sodium potassium zinc sulfide (NaKZnS₂) [P3m1]
functional: BEEF-vdW
remark: without LO-TO splitting
top zone-centre optical mode: 304 cm-1